| Formula | Space group | Method | Result |
|---|---|---|---|
| Zn2Fe3GaO8 | #166 | r2SCAN+U | volume 10.7 Å³ per atom |
| Pt4B3 | #15 | r2SCAN meta-GGA | mean ε2 of the transitions between bands from 800 to 2500 nm 37.2; mean absorption of a small sphere in water from 700 to 1350 nm 4.5 μm² per μm³; mean absorption of a small sphere in water from 400 to 700 nm 14.9 μm² per μm³ |
| CuAsO3 | #148 | r2SCAN meta-GGA | density 5.88 g/cm³; energy above competing phases 141 meV/atom; cohesive energy 4.01 eV/atom |
| Ba7Mo4O19 | #12 | HSE06 hybrid DFT | net magnetic moment 0.00 μB per atom |
| CaBr4 | #12 | r2SCAN meta-GGA | volume 35.4 Å³ per atom |
| InSiTe3 | #162 | HSE06 hybrid DFT | calculated least direct gap 1.26 eV |
| V2PtC(10-10) surface | #194 | r2SCAN meta-GGA | work function 4.70 eV |
| MgCdZn2S4 | #7 | r2SCAN meta-GGA | shear modulus 25 GPa; Young's modulus 68 GPa |
| BaCa2(CO3)2F2 | #63 | HSE06 hybrid DFT | net magnetic moment 0.00 μB per atom |
| Cu2AlBS4 | #82 | HSEsol | calculated band gap 2.90 eV |
| La2Bi4O9 | #5 | G0W0@r2SCAN (with r2SCAN's spin-orbit coupling added) | calculated least direct gap by G0W0 with spin-orbit coupling 2.95 eV; calculated excess of the least direct gap over the band gap by G0W0 with spin-orbit coupling 0.18 eV |
| iron(III) sulfate | #14 | r2SCAN+U | shear modulus 42 GPa; Young's modulus 102 GPa |